At the HSE06 level, Cr on Hf's site in HfZrO4 (space group Pc) (polar orthorhombic phase, Hf and Zr in alternate (001) planes, charge -1, spin 3/2, about C1 symmetry, nucleus: O with 1 Cr at 2.00 Å, 1 Hf at 2.03 Å and 1 Zr at 2.15 Å, 2.0 Å from the atom with the most spin) (remark: the sign means little, as η is near 1) shows a CQ(¹⁷O) of 2.45 MHz and an EFG asymmetry (Vxx − Vyy)/Vzz of 0.94.
According to r2SCAN on HSE06 geometries, the Zn_Al-Zn_Al associate in corundum (alumina) (charge -1, spin 1/2, about C1 symmetry, nucleus: O with 3 Al at 1.82 to 1.92 Å and 1 Zn at 1.95 Å, 2.65 Å from the atom with the most spin) (remark: HSE06, which gave the structure, may spread the hole too far) has a CQ(¹⁷O) of 2.17 MHz and a net spin within the atom's Voronoi cell of 0.023 electrons.
At the r2SCAN on HSE06 geometries level, the S_O-Naᵢ associate in α-quartz silica (space group P3₂21, no. 154) (charge 0, spin 1/2, about C1 symmetry, nucleus: O with 2 Si at 1.59 to 1.73 Å and 1 Na at 2.48 Å, 1.73 Å from the atom with the most spin) shows a CQ(¹⁷O) of -4.40 MHz and a net spin within the atom's Voronoi cell of 0.123 electrons.
At the r2SCAN on HSE06 geometries level, the Ru_Zr defect in monoclinic zirconia (space group P2₁/c, no. 14) (charge -3, spin 1/2, about C1 symmetry, nucleus: O with 2 Zr at 1.92 to 2.00 Å, 2.89 Å from the atom with the most spin) (remark: this charge is never the stable one; the sign means little, as η is near 1) shows a CQ(¹⁷O) of 1.27 MHz.
According to DD-PBE0 on HSE06 geometries, the Nb_Hf-Zr_Hf associate in monoclinic hafnium oxide (space group P2₁/c, no. 14) (charge 0, spin 1/2, about C1 symmetry, nucleus: O with 1 Nb at 2.00 Å and 2 Hf at 2.07 to 2.13 Å, 2.0 Å from the atom with the most spin) (remark: the sign means little, as η is near 1) has a CQ(¹⁷O) of 1.48 MHz.
According to r2SCAN on HSE06 geometries, the In_Sn-Sb_Sn associate in rutile tin dioxide (charge +1, spin 1/2, about Cs symmetry, nucleus: O with 2 Sn at 2.15 to 2.17 Å and 1 In at 2.28 Å, with the most spin) has a CQ(¹⁷O) of -7.95 MHz and a net spin within the atom's Voronoi cell of 0.645 electrons.
At the r2SCAN on HSE06 geometries level, Fe on Ga's site next to interstitial Li in β-Ga2O3 (space group C2/m) (charge +1, spin 5/2, on the Ga site with 6 O at a mean 2.00 Å, about C1 symmetry, nucleus: O with 2 Ga at 1.83 to 1.96 Å and 1 Fe at 1.94 Å, 1.94 Å from the atom with the most spin) shows a CQ(¹⁷O) of 4.14 MHz and a net spin within the atom's Voronoi cell of 0.167 electrons.
At the r2SCAN on HSE06 geometries level, Al on Si's site next to P on Si's site in HfSiO4 (space group I41/amd) (charge -1, spin 1/2, about C1 symmetry, nucleus: O with 1 P at 1.60 Å and 2 Hf at 2.24 to 2.27 Å, 1.6 Å from the atom with the most spin) (remark: this charge is never the stable one) shows a CQ(¹⁷O) of -5.81 MHz and a net spin within the atom's Voronoi cell of 0.021 electrons.
According to r2SCAN on HSE06 geometries, the Li_Mg-N_O associate in periclase (magnesium oxide) (charge +1, spin 1/2, about C1 symmetry, nucleus: O with 6 Mg at 2.09 to 2.14 Å, 2.79 Å from the atom with the most spin) (remark: this charge is never the stable one) has a CQ(¹⁷O) of -0.76 MHz and a net spin within the atom's Voronoi cell of 0.014 electrons.
According to r2SCAN on HSE06 geometries, the Ni_Y defect in cubic yttrium oxide (space group Ia-3, no. 206) (charge -2, spin 1/2, on the Y site with 6 O at a mean 2.28 Å, about C1 symmetry, nucleus: O with 1 Ni at 2.06 Å and 3 Y at 2.22 to 2.29 Å, 2.06 Å from the atom with the most spin) has a CQ(¹⁷O) of -2.65 MHz and a net spin within the atom's Voronoi cell of 0.028 electrons.
According to r2SCAN on HSE06 geometries, the Os_Ti defect in rutile (titanium dioxide) (charge 0, spin 1, about D2h symmetry, nucleus: O with 3 Ti at 1.90 to 1.99 Å, 5.39 Å from the atom with the most spin, mean of 4 alike) (remark: the sign means little, as η is near 1) has a CQ(¹⁷O) of 1.37 MHz.
At the HSE06 level, the F_O-Hᵢ associate in alpha-quartz germanium dioxide (space group P3₁21, no. 152) (charge +1, spin 1/2, about C1 symmetry, nucleus: O with 2 Ge at 1.77 to 1.78 Å, 2.42 Å from the atom with the most spin) (remark: this charge is never the stable one; the sign means little, as η is near 1) shows a CQ(¹⁷O) of 6.53 MHz and an EFG asymmetry (Vxx − Vyy)/Vzz of 1.